Relaxed structures from a DFT study of Cl on C's site at the Si core of the basal 90° Shockley partial in SiC (P63mc)

They can include metastable forms and reference structures, such as a clean host or a free molecule. Learned potentials proposed many of the starting structures, and made any amorphous part.

The defect in the dipole's cell (C447ClSi448, charge +1), relaxed in r2SCAN:
896
Lattice="19.5304 -20.1947 -1.4829 17.7455 20.1947 1.5496 0 0 12.3107" pbc="T T T"
C 7.016 -2.98 -0.082
Si 5.34 -2.254 -0.097
C 19.118 -17.967 -0.008
Si 20.918 -17.342 -0.018
C 15.701 -15.409 0.013
C 20.992 -15.449 0.001
Si 17.478 -14.79 0.011
Si 22.784 -14.825 0.003
C 17.504 -12.903 0.024
C 22.818 -12.92 0.024
Si 15.738 -12.275 0.027
Si 21.046 -12.284 0.025
Si 26.391 -12.315 0.045
C 10.429 -10.418 0.029
C 15.736 -10.398 0.038
C 21.053 -10.39 0.039
C 26.4 -10.395 0.048
Si 13.963 -9.779 0.039
Si 19.273 -9.758 0.041
Si 24.618 -9.75 0.044
C 8.649 -7.953 0.006
Si 10.42 -7.358 0.039
C 31.822 -5.323 0.038
Si 6.939 -4.854 -0.03
Si 28.158 -4.62 0.017
C 33.744 -2.813 0.025
C 28.15 -2.62 0.014
Si 31.981 -2.162 0.015
C 13.94 -7.902 0.052
C 19.248 -7.863 0.054
C 24.612 -7.832 0.052
C 29.975 -7.823 0.053
Si 15.694 -7.259 0.058
Si 21.019 -7.23 0.055
Si 26.393 -7.187 0.051
C 10.413 -5.509 0.061
C 15.642 -5.376 0.077
C 20.963 -5.339 0.066
C 26.372 -5.263 0.055
Si 12.138 -4.819 0.081
Si 17.388 -4.727 0.076
Si 22.729 -4.692 0.064
C 12.083 -2.935 0.125
C 17.271 -2.835 0.091
C 22.606 -2.8 0.073
Si 15.476 -2.219 0.109
Si 20.775 -2.184 0.079
Si 26.162 -2.065 0.066
C 15.247 -0.334 0.134
C 20.545 -0.303 0.084
C 25.732 -0.228 0.109
Si 18.748 0.324 0.094
Si 23.973 0.367 0.095
Si 10.321 -2.408 0.154
Si 13.422 0.278 0.187
C 9.897 -0.575 0.45
C 8.312 -0.559 1.103
Si 7.894 -2.392 1.443
C 2.942 -0.318 1.429
Si 4.77 0.293 1.375
C 4.946 2.185 1.438
Si 6.784 2.768 1.442
Si 18.271 -17.324 1.537
C 23.663 -15.469 1.538
C 18.339 -15.437 1.547
Si 20.122 -14.808 1.545
Si 7.768 -7.351 1.539
C 7.781 -5.496 1.523
C 4.444 -2.876 1.454
Si 2.724 -2.214 1.462
C 34.908 -0.29 1.54
Cl 29.728 -0.186 1.539
Si 36.716 0.337 1.532
C 6.824 4.678 1.496
Si 10.431 10.434 1.543
C 15.803 12.308 1.536
C 21.102 12.283 1.536
Si 17.59 12.929 1.533
Si 22.874 12.886 1.537
Si 12.249 12.963 1.533
C 17.651 14.823 1.517
C 22.912 14.762 1.515
Si 19.444 15.45 1.509
Si 14.114 15.478 1.518
C 19.565 17.348 1.482
Si 17.826 17.994 1.49
Si 14.837 -14.772 1.557
C 14.858 -12.894 1.565
C 20.156 -12.911 1.561
C 25.491 -12.944 1.577
Si 13.091 -12.271 1.565
Si 18.388 -12.279 1.565
Si 23.715 -12.294 1.568
C 13.088 -10.407 1.574
C 18.39 -10.392 1.578
C 23.726 -10.389 1.58
Si 11.313 -9.807 1.571
Si 16.614 -9.764 1.58
Si 21.942 -9.754 1.58
Si 27.292 -9.751 1.59
C 11.302 -7.947 1.578
C 16.587 -7.876 1.594
C 21.926 -7.851 1.592
C 27.296 -7.817 1.592
Si 13.053 -7.298 1.593
Si 18.349 -7.242 1.596
Si 23.702 -7.211 1.593
Si 29.08 -7.185 1.591
C 13.018 -5.426 1.616
C 18.291 -5.356 1.611
C 23.66 -5.312 1.601
C 29.092 -5.221 1.586
Si 9.544 -4.918 1.601
Si 14.75 -4.752 1.621
Si 20.048 -4.713 1.609
Si 30.954 -4.699 1.581
Si 25.434 -4.649 1.6
C 14.648 -2.86 1.647
C 19.925 -2.821 1.62
C 25.332 -2.752 1.609
C 31 -2.779 1.57
Si 29.132 -2.449 1.576
Si 18.116 -2.2 1.63
Si 23.456 -2.152 1.614
Si 34.689 -2.189 1.556
C 17.905 -0.316 1.64
C 23.159 -0.282 1.627
Si 21.378 0.339 1.625
Si 26.632 0.497 1.622
Si 31.77 0.497 1.551
C 10.509 2.085 1.645
C 15.929 2.202 1.634
C 21.23 2.231 1.61
C 31.616 2.312 1.556
C 26.424 2.369 1.593
Si 12.301 2.769 1.64
Si 17.691 2.838 1.618
Si 22.967 2.879 1.604
Si 33.407 2.919 1.553
Si 28.149 2.996 1.566
C 12.236 4.673 1.598
C 17.609 4.727 1.595
C 22.912 4.762 1.588
C 28.179 4.849 1.569
Si 8.63 5.287 1.56
Si 14.019 5.331 1.594
Si 19.373 5.366 1.589
Si 24.655 5.433 1.584
Si 29.944 5.444 1.568
C 8.638 7.221 1.554
C 13.991 7.24 1.573
C 19.337 7.258 1.573
C 24.639 7.301 1.575
C 29.953 7.313 1.575
Si 12.205 7.862 1.567
Si 17.557 7.879 1.571
Si 22.865 7.895 1.572
Si 28.178 7.92 1.575
C 12.207 9.779 1.551
C 17.551 9.771 1.555
C 22.856 9.766 1.56
Si 15.779 10.404 1.551
Si 21.089 10.396 1.554
Si 26.397 10.379 1.567
C 9.559 -3.088 1.664
Si 12.866 -2.261 1.673
Si 16.095 0.309 1.663
C 12.573 -0.378 1.754
Si 10.704 0.185 1.888
Si 7.498 0.207 2.751
C 5.626 -0.36 2.885
Si 6.938 -4.854 3.047
C 7.016 -2.98 2.996
Si 5.34 -2.254 2.98
Si 2.091 0.322 2.978
C 7.689 2.106 2.971
C 2.252 2.214 2.999
Si 4.067 2.828 2.986
Si 5.936 5.333 3.037
Si 22.077 15.421 3.046
C 16.908 17.362 3.034
C 19.12 -17.968 3.072
Si 20.918 -17.342 3.062
C 15.697 -15.422 3.091
C 20.992 -15.449 3.08
Si 17.472 -14.796 3.089
Si 22.784 -14.825 3.081
C 17.503 -12.906 3.101
C 22.819 -12.92 3.103
Si 15.739 -12.273 3.105
Si 21.046 -12.284 3.103
Si 26.391 -12.315 3.122
C 10.429 -10.417 3.106
C 15.737 -10.397 3.116
C 21.053 -10.39 3.117
C 26.4 -10.395 3.126
Si 13.963 -9.779 3.117
Si 19.273 -9.758 3.119
Si 24.618 -9.749 3.122
C 8.648 -7.952 3.084
C 13.94 -7.901 3.13
C 19.249 -7.863 3.132
C 24.613 -7.832 3.13
C 29.975 -7.824 3.132
Si 10.42 -7.357 3.116
Si 15.694 -7.259 3.136
Si 21.019 -7.23 3.133
Si 26.393 -7.187 3.134
C 10.413 -5.509 3.139
C 20.964 -5.339 3.144
C 26.374 -5.263 3.139
C 31.824 -5.325 3.124
Si 22.73 -4.692 3.145
C 33.75 -2.816 3.098
C 28.156 -2.625 3.144
Si 31.991 -2.162 3.111
Si 26.169 -2.063 3.149
C 32.312 -0.263 3.099
Si 34.117 0.355 3.103
C 34.228 2.246 3.092
C 23.85 2.258 3.139
C 29.007 2.402 3.121
Si 9.546 2.692 3.138
Si 20.343 2.853 3.148
Si 30.77 2.945 3.12
Si 25.555 2.962 3.13
C 9.529 4.627 3.116
C 14.932 4.711 3.138
C 20.268 4.739 3.13
C 25.541 4.827 3.119
C 30.815 4.812 3.105
Si 11.321 5.296 3.128
Si 16.705 5.353 3.131
Si 22.023 5.382 3.125
Si 27.294 5.465 3.107
C 11.311 7.221 3.107
C 16.67 7.252 3.112
C 21.993 7.268 3.112
C 27.293 7.324 3.111
Si 9.532 7.863 3.093
Si 14.885 7.871 3.109
Si 20.217 7.883 3.11
Si 25.517 7.912 3.111
C 9.538 9.79 3.082
C 14.883 9.772 3.093
C 20.207 9.767 3.095
C 25.511 9.772 3.106
Si 13.108 10.412 3.088
Si 18.439 10.402 3.091
Si 23.738 10.385 3.097
C 13.13 12.327 3.076
C 18.46 12.298 3.075
C 23.741 12.258 3.08
Si 14.927 12.939 3.073
Si 20.238 12.917 3.072
C 14.984 14.838 3.059
C 20.295 14.806 3.052
Si 16.791 15.462 3.053
C 15.642 -5.376 3.155
Si 12.139 -4.819 3.159
Si 17.388 -4.727 3.154
Si 28.161 -4.621 3.155
C 12.083 -2.935 3.203
C 17.271 -2.836 3.169
C 22.608 -2.8 3.156
Si 10.321 -2.408 3.231
Si 15.476 -2.219 3.187
Si 20.778 -2.185 3.159
C 15.246 -0.334 3.213
C 20.551 -0.303 3.169
C 25.772 -0.224 3.169
Si 18.751 0.323 3.176
Si 24.001 0.365 3.153
C 13.24 2.171 3.19
C 18.593 2.216 3.159
Si 15.013 2.818 3.17
Si 13.422 0.278 3.265
Si 28.582 0.637 3.436
C 9.897 -0.575 3.528
C 8.312 -0.559 4.181
C 4.444 -2.876 4.532
Si 7.894 -2.392 4.521
Si 2.724 -2.214 4.541
C 2.942 -0.318 4.507
Si 4.769 0.293 4.453
C 4.946 2.185 4.516
Si 6.784 2.768 4.52
Si 18.262 -17.329 4.614
C 23.663 -15.47 4.616
C 18.336 -15.439 4.625
Si 14.839 -14.772 4.633
Si 20.119 -14.809 4.623
C 14.86 -12.893 4.642
C 20.155 -12.911 4.639
Si 13.093 -12.269 4.644
Si 18.387 -12.28 4.643
Si 23.716 -12.294 4.646
Si 11.313 -9.806 4.648
Si 7.768 -7.351 4.617
C 7.781 -5.496 4.6
C 31.019 -2.761 4.646
Si 34.691 -2.19 4.639
C 34.923 -0.295 4.633
C 29.71 -0.202 4.617
Si 36.719 0.335 4.617
Si 31.462 0.396 4.631
C 31.605 2.278 4.638
Si 33.38 2.89 4.636
C 6.824 4.678 4.574
Si 8.63 5.287 4.638
Si 29.95 5.457 4.648
C 8.638 7.221 4.631
Si 12.205 7.862 4.645
Si 17.557 7.879 4.649
Si 22.866 7.894 4.648
C 12.208 9.778 4.629
C 17.551 9.771 4.633
C 22.856 9.766 4.637
Si 10.431 10.433 4.621
Si 15.778 10.404 4.629
Si 21.089 10.396 4.631
Si 26.397 10.38 4.644
C 15.803 12.308 4.614
C 21.102 12.283 4.614
Si 17.59 12.928 4.611
Si 22.874 12.886 4.614
Si 12.249 12.962 4.615
C 17.652 14.823 4.594
C 22.912 14.763 4.593
Si 19.444 15.45 4.587
Si 14.116 15.477 4.599
C 19.565 17.348 4.559
Si 17.827 17.994 4.568
C 18.025 19.892 4.552
C 25.491 -12.944 4.655
C 13.088 -10.406 4.653
C 18.389 -10.393 4.656
C 23.726 -10.388 4.658
Si 16.613 -9.764 4.658
Si 21.942 -9.754 4.658
Si 27.292 -9.75 4.668
C 11.302 -7.946 4.656
C 16.587 -7.876 4.672
C 21.927 -7.85 4.67
C 27.297 -7.819 4.67
Si 13.053 -7.298 4.67
Si 18.349 -7.242 4.674
Si 23.703 -7.21 4.671
Si 29.082 -7.182 4.674
C 13.018 -5.426 4.693
C 18.291 -5.356 4.688
C 23.661 -5.31 4.68
C 29.1 -5.243 4.672
Si 9.544 -4.918 4.679
Si 14.75 -4.753 4.698
Si 20.048 -4.713 4.687
Si 30.935 -4.668 4.662
Si 25.436 -4.644 4.685
C 9.559 -3.088 4.742
C 14.648 -2.86 4.725
C 19.924 -2.822 4.698
C 25.342 -2.746 4.693
Si 18.115 -2.201 4.708
Si 23.47 -2.151 4.694
Si 29.232 -2.052 4.659
C 17.904 -0.317 4.718
C 23.198 -0.276 4.706
Si 16.095 0.309 4.741
Si 21.398 0.34 4.703
Si 26.587 0.546 4.723
C 10.509 2.085 4.723
C 15.929 2.202 4.712
C 21.237 2.231 4.687
C 26.412 2.409 4.679
Si 12.301 2.769 4.718
Si 17.691 2.838 4.696
Si 22.975 2.876 4.679
Si 28.146 3.055 4.669
C 12.236 4.673 4.676
C 17.609 4.727 4.673
C 22.915 4.761 4.665
C 28.176 4.887 4.65
Si 14.019 5.331 4.672
Si 19.373 5.366 4.666
Si 24.659 5.429 4.659
C 13.991 7.24 4.651
C 19.337 7.259 4.65
C 24.641 7.3 4.651
C 29.955 7.321 4.653
Si 28.178 7.922 4.651
Si 12.865 -2.26 4.751
C 12.573 -0.378 4.832
Si 10.704 0.185 4.966
Si 7.498 0.207 5.828
C 5.626 -0.36 5.962
C 7.689 2.105 6.048
C 19.116 -17.969 6.149
Si 20.915 -17.343 6.139
Si 6.938 -4.854 6.125
C 7.016 -2.98 6.073
Si 5.34 -2.254 6.058
Si 2.091 0.322 6.058
Si 28.86 0.548 6.136
C 2.252 2.214 6.077
Si 4.066 2.828 6.065
Si 5.936 5.333 6.114
Si 20.238 12.917 6.149
C 14.985 14.838 6.139
C 20.294 14.806 6.13
Si 22.076 15.421 6.124
Si 16.791 15.461 6.132
C 16.91 17.36 6.112
C 15.696 -15.424 6.168
C 20.991 -15.45 6.157
Si 17.47 -14.798 6.166
Si 22.783 -14.825 6.159
C 17.502 -12.907 6.179
C 22.818 -12.92 6.18
Si 15.739 -12.274 6.183
Si 21.045 -12.285 6.181
Si 26.391 -12.314 6.2
C 10.429 -10.414 6.185
C 15.736 -10.397 6.194
C 21.053 -10.39 6.194
C 26.4 -10.395 6.204
Si 13.963 -9.778 6.195
Si 19.272 -9.759 6.197
Si 24.62 -9.747 6.2
C 8.648 -7.952 6.162
C 13.94 -7.901 6.208
C 19.249 -7.864 6.21
C 24.616 -7.828 6.208
C 29.977 -7.827 6.211
Si 10.42 -7.357 6.194
Si 15.694 -7.259 6.214
Si 21.019 -7.23 6.211
Si 26.398 -7.177 6.21
C 10.412 -5.509 6.216
C 15.641 -5.376 6.233
C 20.964 -5.339 6.222
C 26.385 -5.253 6.214
C 31.821 -5.319 6.198
Si 12.138 -4.819 6.236
Si 17.387 -4.728 6.231
Si 22.73 -4.692 6.221
Si 28.18 -4.574 6.207
C 17.27 -2.836 6.247
C 22.61 -2.799 6.23
C 33.754 -2.816 6.178
C 28.18 -2.595 6.189
Si 20.78 -2.186 6.235
Si 26.214 -2.064 6.227
Si 31.993 -2.15 6.184
C 20.556 -0.304 6.24
C 32.288 -0.265 6.155
Si 18.753 0.323 6.25
Si 24.027 0.369 6.247
Si 34.072 0.35 6.166
C 18.594 2.216 6.235
C 34.222 2.24 6.169
C 23.853 2.261 6.222
C 29.014 2.409 6.179
Si 9.546 2.692 6.215
Si 15.013 2.818 6.247
Si 20.344 2.853 6.224
Si 25.553 2.973 6.219
Si 30.774 2.95 6.179
C 9.529 4.627 6.194
C 14.932 4.711 6.215
C 20.269 4.739 6.207
C 25.54 4.835 6.202
C 30.818 4.82 6.182
Si 11.321 5.296 6.206
Si 16.705 5.353 6.208
Si 22.023 5.383 6.201
Si 27.291 5.478 6.192
C 11.311 7.221 6.185
C 16.67 7.252 6.19
C 21.993 7.268 6.189
C 27.292 7.333 6.191
Si 9.532 7.864 6.171
Si 14.885 7.871 6.187
Si 20.217 7.883 6.187
Si 25.515 7.916 6.189
C 9.538 9.79 6.16
C 14.883 9.772 6.171
C 20.207 9.767 6.173
C 25.51 9.775 6.183
Si 13.108 10.412 6.167
Si 18.439 10.402 6.169
Si 23.737 10.387 6.174
C 13.131 12.326 6.155
C 18.46 12.299 6.152
C 23.74 12.259 6.158
Si 14.926 12.939 6.152
C 12.083 -2.935 6.281
Si 10.321 -2.408 6.309
Si 15.475 -2.219 6.264
C 15.245 -0.334 6.29
C 25.834 -0.216 6.276
Si 13.421 0.278 6.343
C 13.24 2.171 6.268
C 9.897 -0.575 6.605
C 8.312 -0.559 7.258
Si 4.77 0.293 7.531
C 4.444 -2.877 7.61
Si 7.894 -2.392 7.599
Si 2.724 -2.214 7.618
C 2.944 -0.319 7.585
C 29.693 -0.2 7.646
C 4.946 2.184 7.594
Si 6.784 2.768 7.597
C 19.565 17.348 7.637
Si 17.826 17.994 7.647
C 18.027 19.891 7.634
Si 18.259 -17.33 7.689
C 23.663 -15.47 7.693
C 18.335 -15.44 7.702
Si 14.835 -14.775 7.708
Si 20.118 -14.81 7.7
C 14.858 -12.895 7.719
C 20.154 -12.912 7.717
C 25.491 -12.944 7.732
Si 13.092 -12.271 7.721
Si 18.386 -12.281 7.72
Si 23.716 -12.294 7.723
C 13.088 -10.407 7.731
C 18.389 -10.394 7.733
C 23.726 -10.388 7.735
Si 11.312 -9.807 7.727
Si 16.613 -9.764 7.736
Si 21.943 -9.753 7.735
Si 27.292 -9.748 7.745
C 11.302 -7.946 7.734
C 16.587 -7.876 7.75
C 21.927 -7.849 7.747
C 27.298 -7.817 7.747
Si 7.768 -7.351 7.694
Si 13.053 -7.298 7.748
Si 23.704 -7.208 7.748
Si 29.081 -7.173 7.746
C 7.781 -5.496 7.678
C 29.097 -5.234 7.741
Si 30.932 -4.663 7.735
C 31.015 -2.762 7.722
Si 34.688 -2.187 7.713
Si 29.224 -2.047 7.713
C 34.903 -0.293 7.703
Si 36.705 0.334 7.692
Si 31.455 0.385 7.685
C 31.599 2.275 7.709
Si 33.372 2.886 7.708
Si 28.156 3.031 7.717
C 6.824 4.678 7.651
C 17.609 4.727 7.75
C 22.913 4.763 7.742
C 28.176 4.876 7.722
Si 8.63 5.287 7.715
Si 14.019 5.331 7.75
Si 19.373 5.366 7.743
Si 24.653 5.438 7.735
Si 29.947 5.455 7.722
C 8.638 7.221 7.709
C 13.991 7.24 7.729
C 19.337 7.259 7.728
C 24.638 7.305 7.728
C 29.954 7.321 7.73
Si 12.205 7.862 7.722
Si 17.557 7.879 7.726
Si 22.864 7.896 7.726
Si 28.178 7.926 7.73
C 12.208 9.778 7.707
C 17.551 9.771 7.711
C 22.855 9.767 7.715
Si 10.432 10.434 7.7
Si 15.779 10.405 7.707
Si 21.089 10.397 7.709
Si 26.396 10.381 7.722
C 15.803 12.308 7.692
C 21.101 12.283 7.692
Si 17.59 12.929 7.689
Si 22.874 12.886 7.692
Si 12.247 12.969 7.692
C 17.651 14.823 7.673
C 22.912 14.763 7.671
Si 19.444 15.45 7.665
Si 14.111 15.48 7.676
Si 18.349 -7.242 7.751
C 13.018 -5.426 7.771
C 18.291 -5.356 7.766
C 23.663 -5.309 7.756
Si 9.544 -4.918 7.757
Si 14.75 -4.753 7.776
Si 20.047 -4.713 7.763
Si 25.44 -4.642 7.755
C 9.559 -3.088 7.82
C 14.648 -2.86 7.803
C 19.924 -2.822 7.773
C 25.346 -2.743 7.763
Si 12.865 -2.26 7.828
Si 18.115 -2.201 7.784
Si 23.473 -2.153 7.767
C 17.905 -0.316 7.792
C 23.191 -0.279 7.776
Si 16.095 0.309 7.817
Si 21.394 0.34 7.775
C 10.509 2.085 7.801
C 15.93 2.202 7.789
C 21.233 2.231 7.763
C 26.422 2.396 7.754
Si 12.301 2.769 7.795
Si 17.691 2.838 7.772
Si 22.969 2.879 7.755
C 12.236 4.673 7.753
C 12.573 -0.378 7.91
Si 26.64 0.542 7.855
Si 10.704 0.185 8.043
Si 7.498 0.207 8.906
C 5.627 -0.36 9.04
Si 5.34 -2.254 9.136
Si 2.091 0.322 9.133
Si 28.812 0.543 9.099
C 7.689 2.105 9.126
Si 4.066 2.828 9.142
C 19.117 -17.969 9.224
Si 20.916 -17.343 9.215
C 15.693 -15.425 9.245
C 20.991 -15.45 9.234
Si 17.469 -14.798 9.243
Si 22.784 -14.825 9.236
C 8.648 -7.953 9.239
Si 6.939 -4.854 9.203
C 7.016 -2.981 9.151
C 32.261 -0.264 9.239
Si 34.058 0.351 9.236
C 2.252 2.214 9.154
C 34.217 2.239 9.245
C 29.002 2.398 9.243
Si 30.765 2.944 9.243
Si 5.936 5.333 9.192
Si 9.532 7.864 9.248
C 9.538 9.789 9.238
C 14.883 9.772 9.249
Si 13.107 10.413 9.244
Si 18.439 10.402 9.247
C 13.13 12.328 9.232
C 18.46 12.299 9.23
C 23.74 12.259 9.236
Si 14.925 12.941 9.229
Si 20.238 12.917 9.227
C 14.983 14.839 9.216
C 20.295 14.806 9.208
Si 22.077 15.421 9.202
Si 16.789 15.462 9.209
C 16.909 17.361 9.191
C 17.501 -12.907 9.257
C 22.818 -12.92 9.257
Si 15.737 -12.275 9.26
Si 21.045 -12.284 9.258
Si 26.391 -12.314 9.277
C 10.428 -10.418 9.263
C 15.736 -10.398 9.272
C 21.053 -10.39 9.271
C 26.4 -10.395 9.28
Si 13.962 -9.779 9.273
Si 19.273 -9.758 9.274
Si 24.62 -9.747 9.277
C 13.94 -7.902 9.286
C 19.249 -7.863 9.287
C 24.615 -7.829 9.285
C 29.976 -7.826 9.285
Si 10.42 -7.358 9.272
Si 15.694 -7.259 9.291
Si 21.019 -7.23 9.288
Si 26.397 -7.178 9.285
C 10.412 -5.509 9.294
C 15.642 -5.376 9.31
C 20.963 -5.339 9.299
C 26.382 -5.254 9.29
C 31.819 -5.318 9.276
Si 12.138 -4.819 9.314
Si 17.388 -4.727 9.309
Si 22.729 -4.692 9.296
Si 28.176 -4.574 9.271
C 17.271 -2.836 9.324
C 22.608 -2.799 9.304
C 33.748 -2.813 9.256
C 28.171 -2.594 9.265
Si 15.475 -2.219 9.342
Si 20.778 -2.185 9.31
Si 31.984 -2.15 9.251
Si 26.2 -2.066 9.304
C 20.551 -0.303 9.314
C 25.776 -0.221 9.342
Si 18.75 0.323 9.325
Si 23.994 0.37 9.319
C 13.24 2.171 9.345
C 18.593 2.216 9.312
C 23.844 2.263 9.295
Si 9.546 2.692 9.293
Si 15.013 2.818 9.325
Si 20.343 2.853 9.301
Si 25.542 2.982 9.28
C 9.529 4.627 9.272
C 14.932 4.711 9.293
C 20.268 4.739 9.285
C 25.536 4.84 9.273
C 30.813 4.815 9.258
Si 11.321 5.296 9.284
Si 16.706 5.353 9.286
Si 22.023 5.383 9.279
Si 27.29 5.475 9.26
C 11.311 7.221 9.263
C 16.67 7.252 9.268
C 21.993 7.269 9.267
C 27.292 7.331 9.267
Si 14.885 7.871 9.265
Si 20.217 7.884 9.265
Si 25.515 7.915 9.267
C 20.207 9.767 9.25
C 25.51 9.774 9.261
Si 23.737 10.386 9.252
C 12.083 -2.935 9.358
Si 10.321 -2.408 9.387
C 15.246 -0.334 9.367
Si 13.422 0.278 9.42
C 9.897 -0.575 9.683
C 8.312 -0.559 10.336
Si 4.77 0.293 10.608
C 4.444 -2.877 10.687
Si 7.894 -2.392 10.676
Si 2.724 -2.214 10.696
C 2.943 -0.318 10.662
C 29.631 -0.195 10.707
C 4.946 2.184 10.671
Si 6.784 2.768 10.675
C 6.824 4.678 10.729
C 17.651 14.823 10.75
C 22.912 14.763 10.748
Si 19.444 15.45 10.742
C 19.565 17.348 10.715
Si 17.826 17.994 10.723
C 18.026 19.89 10.706
Si 18.268 -17.325 10.765
C 23.663 -15.47 10.77
C 18.337 -15.438 10.779
Si 14.833 -14.776 10.784
Si 20.121 -14.808 10.777
C 14.856 -12.897 10.797
C 20.155 -12.911 10.794
C 25.491 -12.944 10.809
Si 13.09 -12.273 10.799
Si 18.387 -12.279 10.796
Si 23.716 -12.294 10.8
C 13.088 -10.408 10.809
C 18.389 -10.393 10.81
C 23.726 -10.388 10.812
Si 11.312 -9.807 10.804
Si 16.613 -9.764 10.813
Si 21.942 -9.754 10.813
Si 27.292 -9.75 10.822
C 11.302 -7.947 10.812
C 16.587 -7.876 10.827
C 21.926 -7.85 10.824
C 27.296 -7.819 10.824
Si 7.768 -7.352 10.772
Si 13.053 -7.298 10.826
Si 18.349 -7.242 10.829
Si 23.702 -7.21 10.824
Si 29.081 -7.181 10.819
C 7.782 -5.496 10.756
C 13.018 -5.426 10.849
C 18.291 -5.356 10.844
C 23.659 -5.311 10.833
C 29.096 -5.241 10.81
Si 9.544 -4.918 10.835
Si 20.047 -4.713 10.841
Si 30.931 -4.666 10.81
Si 25.433 -4.647 10.827
C 25.333 -2.75 10.837
C 31.006 -2.756 10.8
Si 23.46 -2.151 10.843
Si 34.686 -2.19 10.786
Si 29.212 -2.053 10.777
C 34.91 -0.295 10.766
Si 36.713 0.335 10.763
Si 31.416 0.396 10.755
C 21.231 2.232 10.842
C 31.593 2.274 10.781
C 26.39 2.417 10.823
Si 22.968 2.879 10.835
Si 33.371 2.887 10.78
Si 28.136 3.042 10.77
C 12.236 4.673 10.831
C 17.609 4.727 10.828
C 22.913 4.763 10.821
C 28.172 4.877 10.796
Si 8.63 5.287 10.793
Si 14.019 5.331 10.827
Si 19.373 5.366 10.821
Si 24.656 5.432 10.816
Si 29.945 5.451 10.798
C 8.638 7.221 10.787
C 13.991 7.24 10.806
C 19.337 7.259 10.806
C 24.64 7.301 10.808
C 29.954 7.317 10.809
Si 12.205 7.862 10.8
Si 17.557 7.879 10.804
Si 22.866 7.895 10.805
Si 28.177 7.92 10.809
C 12.208 9.778 10.784
C 17.551 9.771 10.788
C 22.856 9.766 10.793
Si 10.432 10.435 10.776
Si 15.779 10.405 10.785
Si 21.089 10.396 10.787
Si 26.397 10.38 10.8
C 15.803 12.309 10.77
C 21.102 12.283 10.77
Si 17.59 12.929 10.766
Si 22.874 12.886 10.77
Si 12.246 12.97 10.768
Si 14.109 15.481 10.752
Si 14.75 -4.752 10.854
C 9.56 -3.088 10.898
C 14.648 -2.86 10.88
C 19.924 -2.821 10.85
Si 12.865 -2.26 10.906
Si 18.115 -2.2 10.861
C 17.904 -0.316 10.87
C 23.168 -0.277 10.854
Si 16.095 0.309 10.894
Si 21.382 0.34 10.853
Si 26.481 0.551 10.893
C 10.509 2.085 10.878
C 15.929 2.202 10.867
Si 12.301 2.769 10.873
Si 17.69 2.838 10.85
C 12.573 -0.378 10.987
Si 10.704 0.185 11.121
Si 28.542 0.633 11.935
Si 7.498 0.207 11.984
C 5.627 -0.36 12.117
Si 2.091 0.322 12.21
C 7.689 2.106 12.203
C 2.252 2.214 12.231
Si 4.066 2.828 12.219
C 32.277 -0.261 12.297
Si 34.1 0.355 12.295
C 34.222 2.245 12.32
C 28.993 2.387 12.308
Si 30.759 2.937 12.306
C 9.529 4.627 12.349
C 30.809 4.805 12.337
Si 5.936 5.333 12.269
Si 27.294 5.462 12.347
C 11.311 7.221 12.34
C 16.67 7.252 12.345
C 21.993 7.268 12.345
C 27.293 7.322 12.347
Si 9.532 7.864 12.326
Si 14.885 7.871 12.342
Si 20.217 7.883 12.342
Si 25.517 7.912 12.346
C 9.538 9.79 12.315
C 14.883 9.772 12.326
C 20.207 9.767 12.328
C 25.511 9.771 12.339
Si 13.108 10.412 12.32
Si 18.439 10.402 12.324
Si 23.738 10.385 12.33
C 13.13 12.326 12.308
C 18.46 12.299 12.308
C 23.741 12.258 12.313
Si 14.926 12.94 12.306
Si 20.238 12.917 12.305
C 14.983 14.839 12.293
C 20.295 14.806 12.285
Si 22.077 15.421 12.279
Si 16.79 15.462 12.286
C 16.907 17.361 12.269
C 13.241 2.171 12.423
C 18.591 2.216 12.391
C 23.842 2.261 12.378
Si 9.546 2.692 12.37
Si 15.013 2.818 12.403
Si 20.341 2.853 12.38
Si 25.546 2.971 12.375
C 14.932 4.711 12.371
C 20.268 4.739 12.363
C 25.538 4.832 12.359
Si 11.321 5.296 12.361
Si 16.706 5.353 12.364
Si 22.023 5.383 12.358
C 18.025 19.891 13.783
